Computed values

Formula	Symmetry	System	Functional	Remark	Result
extra Rh atom in borophosphosilicate glass with 3 B and 2 P per 14 Si	-	lowest-energy site per supercell, averaged over supercells	DFT-r2SCAN	not checked against measurements; the glass is a bond-switching model; inside a band	transition level above valence band (+3/+2) -0.95 eV
iPrOH adsorbed on bare In0.5Ga0.5As(110)	-	molecular adsorption, coverage 0.69 nm⁻²	r2SCAN+rVV10	the alloy is an ordered stand-in	deformation energy of the surface 0.14 eV; deformation energy of the adsorbate 0.06 eV; interaction energy of the deformed adsorbate and surface -1.34 eV; nonlocal dispersion term of the adsorption energy -0.26 eV
substitutional In on an Hf site near the amorphous HfO2/amorphous In3GaZn2O8 interface	-	0.7 Å deep in the a-HfO2 layer measured from interface 2, bonded to 8 O	HISS	one site in one model; includes a wider rearrangement of the stack; involves a charge at which the stack's own anions bond to each other; the same calculation in HSE06 missed its lab check	effective correlation energy U (charge 0) -0.11 eV
amorphous Al2O3 with 7.2 OH per nm²	-	surface Al atom (bonded to 4 O, and to N of the adsorbate; 1.7 Å below the adsorbate-free surface's top heavy atom) beside intact adsorbed Mo(NtBu)2(NMe2)2, coverage 0.45 per nm²	HSE06 ΔSCF on r2SCAN+rVV10 geometries	its lab check passed, but had no case like this; one small patch, and a learned potential made the glass; the surface is metastable, as it has a lower form; at best metastable, as a reacted form is lower; a bond of the surface opens	core-level Al 2p3/2 binding-energy shift (relative to the substrate's own line) 0.39 eV
amorphous indium gallium oxide with an atomic In:Ga ratio of 1:2	-	O atom (bonded to 3 Ga; 2.63 Å from the defect) at an O vacancy holding one H (charge -1; as H on metal; the missing O was bonded to 2 In and 2 Ga; nearest metals In at 1.8 Å, Ga at 2.0 Å, In at 2.1 Å, Ga at 2.5 Å and Ga at 3.7 Å)	DFT-r2SCAN	not checked against measurements; a learned potential made the glass; metals trap two of the electrons, and in HSE06 such forms are almost never as stable as charge +1; without the cell's charged background, about 0.2 eV higher per unit of positive charge; with the core hole its sign may differ	initial-state O 1s binding-energy shift (relative to its element's mean in the defect-free film) -0.12 eV; initial-state O 1s binding-energy shift (relative to the same atom without the defect) -0.13 eV
F⁻-induced Sc–O bond scission in the Sc2O3 model cluster Sc(OH)2(H2O)-OSc(OH)2(H2O) in water	-	with 3 extra explicit water molecules and 1 M etchant, route where the new group first attaches to the metal	PBE0-D3(BJ)/SMD//B3LYP-D4	this method missed its lab check; the metal has fewer neighbors than in many solids, so may react far more easily than its film; the metal may hold too few waters; ωB97M-V's barriers on metals are below measured ones; forms with a further bridge, which can be much lower, were left out	Gibbs energy barrier at 25 °C (largest rise from the reactants or any minimum reached first) 32.3 kJ/mol; log10 of the Eyring rate per bond in s⁻¹ (25 °C, 1 mol/L of etchant) 7.1
α-cristobalite SiO2(101) with 2.4 OSiMe3 and 2.4 OH per nm²	-	band of the Si-O stretch of OH bonded to Si (mixed with the motion of the slab's own bonds; 2 modes per cell) at the reacting site before the step O-H* + HfCl4 → O-HfCl3* + HCl, 1.6 nm² cell	DFT-PBEsol	not checked against measurements; one of several forms of this termination; rough, from few k-points	infrared intensity (per cell, summed over both in-plane directions) 180 km/mol
BaF2(111)	-	reaction Ba* + F* + CH3OH(g) → Ba(OCH3)* + HF(g) at a top Ba atom (originally bonded to 7 F), 1.48 nm² cell	r2SCAN+rVV10	not checked against measurements	reaction energy of the ligand's uptake 0.91 eV
Pt(110)/m-HfO2(001) (P21/c)/Pt(110) capacitor under short-circuit boundary conditions	-	8 cation planes thick, clamped to the polar phase's lattice, twofold axis a along the polar phase's long axis, fcc Pt strained to fit the film, abrupt single-domain model, at the wider of its two interfaces	r2SCAN+rVV10	not checked against measurements; the electrode is strained by up to 6.2%; an electrode reconstructed	distance from the film's outermost cations to the electrode's first plane 2.65 Å; buckling of the electrode's first plane 1.39 Å; Bader charge of the nearer half of the electrode -0.50 e/nm²; mean Bader charge of the film's outermost O -1.16 e; greatest height of the film's O beyond its outermost cations 1.30 Å
bare θ-TaN(0001), ending in Ta	-	C atom (in C4H12NSi; bonded to 3 H and Si) of reacted SiMe3(NMe2) (split into C4H12NSi (on Ta), CH2 (on Ta) and H (on Ta)), surface concentration Γ = 1.12 nm⁻²	RPBE ΔSCF on r2SCAN+rVV10 geometries	not checked against measurements; the surface is metastable, as it has a lower form; other products may be lower	core-level C 1s binding-energy shift (relative to C bonded to 3 H and Si in gaseous SiMe3(NMe2), after adding the adsorbate-free surface's work function) -0.67 eV
a-Si3N4 surface model with 4.3 NH2 sites and 4.3 NH sites per nm²	-	etch step (*N)SiF3 + HF(g) + H2O(g) → *NH + H2O(g) + SiF4(g) (HF breaking the last Si-N back bond, with H2O as the proton's relay; once the site has reacted with 2 HF), Si site with initial Si-F bond lengths of 1.58, 1.58 and 1.58 Å and Si-N of 1.67 Å, cleavage of the 1.67 Å bond, 1.16 nm² surface cell	r2SCAN+rVV10	its edge-sharing tetrahedra may be unusually reactive; one patch of a glass that a learned potential made; one site of one small amorphous model; the surface is metastable, as it has a lower form	length of the new N-H bond in the product 1.01 Å
zinc blende Al0.75Sc0.25N with Ti on 8.33% of the cation sites and C on 8.33% of the anion sites	-	stress-free, one quasi-random Al32Sc12Ti4C4N44 cell	DFT-PBEsol	not checked against measurements	lattice constant a 4.525 Å
Si(110) with H beyond one per top Si atom, the excess being 6.4 per nm²	-	recoil ejection of H from the surface, outermost H atom with 1 H-Si bond to the surface, recoil along the outward surface normal, 1.25 nm² cell, 0 K	RPBE on r2SCAN geometries	the same calculation in r2SCAN missed its lab check on differences between elements' cohesive energies	frozen-atom removal energy (to take neutral H far away with every atom frozen) 3.70 eV
Cu2O(111) slab with 9.7 HCl per nm² adsorbed on its originally bare surface	-	in-plane supercell area: 1.24 nm2	r2SCAN+rVV10	a rebuilt layer, which a real surface needn't reach; from a provisional projection	mean ICOHP of the intact back bonds to Cu before the modification (lifted surface Cu bonded to 3 Cl of the added atoms) -1.00 eV; mean ICOHP of the intact back bonds to Cu after the modification (lifted surface Cu bonded to 3 Cl of the added atoms) -0.70 eV
TDMAZ adsorbate on the otherwise clean Ti(0001) surface	-	molecular adsorption, coverage 0.84 nm⁻²	rev-vdW-DF2	the same calculation in r2SCAN+rVV10 missed its lab check; the program warned about an electronic state; may include a change of the slab's magnetic state; at best metastable, as a reacted form is lower in r2SCAN+rVV10	adsorption energy (negative if bound) -3.61 eV
o-hafnia	Pca21	substitutional silicon on the hafnium site neighboring substitutional carbon on the oxygen site, charge +1, at a 4-fold site of O, C1 symmetry, local vibrational mode: the 2nd highest of 4, mainly a stretch of O-Si	DFT-r2SCAN	-	share of the mode's kinetic energy (on an O 1.66 Å from the defect's Si, the higher in share of 2 such) 0.50; share of the mode's kinetic energy (on the defect's Si) 0.30; share of the mode's kinetic energy (on an O 1.66 Å from the defect's Si, the lower in share of 2 such) 0.09; share of the mode's kinetic energy (on the defect's C) 0.03
4H-silicon carbide	P63mc	vacant carbon site neighboring substitutional germanium on the silicon site, hexagonal (h) Si site and quasicubic (k) C site, spin moment 0 μB (q = 0) and 1 μB (q = -1), metastable at q = -1	DFT-r2SCAN	such energies were too low in their lab check	vertical photoionization energy (electron release from charge -1) 0.94 eV; vertical emission energy if radiative (hole capture at charge -1) 1.67 eV
tungsten	Im-3m	randomly placed Ti atoms on W sites, 3.0 defects per 100 lattice sites	DFT-PBEsol	-	root-mean-square displacement of the atoms from their lattice sites 0.01 Å; largest principal strain against the perfect crystal at equal volume (in any cell, uncertain by up to 2 points) 0.1 %
aqueous [Zr(C5H8NO4)(OH)3(H2O)] complex	-	distorted octahedral, singlet, ligand bound by 2 carboxyl O, protonated at amine N; ligand, in any protonation state: L-glutamate	ωB97M-V/SMD//B3LYP-D4 with no outer waters	-	lowest Wiberg bond order from Zr to the ligand's carboxyl O 0.41; highest Wiberg bond order from Zr to the ligand's carboxyl O 0.45; lowest Wiberg bond order from Zr to hydroxide 0.71; highest Wiberg bond order from Zr to hydroxide 0.89; Wiberg bond order from Zr to water 0.30
hafnium on the silicon site near the interface of o-Hf0.5Zr0.5O2(100) on a-SiO2	-	6.0 Å deep in the a-SiO2 layer measured from interface 2, bonded to 4 O	TASK	one site in one model; shallow levels aren't counted	stable charge across the gap of orthorhombic Hf0.5Zr0.5O2 0.00 e
short-circuited bottom SrRuO3(001) (SrO-terminated) / tetragonal P4mm BaTiO3(001) / top SrVO3(001) (SrO-terminated) capacitor	-	17 cation planes thick, ending in TiO2, cubic perovskite SrRuO3 and cubic perovskite SrVO3 strained to fit the film, abrupt single-domain model, polarized away from the top interface, reached by spontaneous reversal from the opposite polarity, at the interface that the polarization points away from	r2SCAN+rVV10	not checked against measurements	distance from the film's outermost cations to the electrode's first plane 2.00 Å; buckling of the electrode's first plane 0.11 Å; Bader charge of the nearer half of the electrode 1.81 e/nm²; mean Bader charge of the film's outermost O -1.31 e; greatest height of the film's O beyond its outermost cations 0.14 Å
In-Ga-Zn oxide (amorphous, 1:3:6 metal atomic ratio)	-	O atom (bonded to 1 In, 1 Ga and 1 Zn; 3.20 Å from the defect) at interstitial H (charge +1; as a hydroxyl; nearest metals Ga at 2.5 Å, Zn at 2.6 Å, In at 3.0 Å, Zn at 3.0 Å and Zn at 3.1 Å)	HSE06 on r2SCAN geometries	such values missed their lab check; a learned potential made the glass	quadrupole coupling C_Q of ¹⁷O 5.77 MHz
bare Co(0001)	-	C atom (bonded to 3 H and C) of intact adsorbed BuNH2, coverage 1.19 per nm²	RPBE ΔSCF on r2SCAN+rVV10 geometries	not checked against measurements; the hole is probably overscreened in this small cell	core-level C 1s binding-energy shift (relative to C bonded to 3 H and C in gaseous BuNH2, after adding the adsorbate-free surface's work function) -0.87 eV
Si dangling bond (backed by three C) with B in place of the Si near the interface of nitrided SiO2 on the polar faces of 4H-SiC	-	interface 1 of nitrided SiO2 on Si-face 4H-SiC (0001), 0.7 Å into the 4H-SiC	DFT-HSE06	one site in one model	net spin moment (charge state 0) 0.00 μB; length of the B atom's shortest bond, to C (charge state 0) 1.636 Å; intrinsic atomic orbital (IAO) charge of the B atom (charge state 0) 0.24 e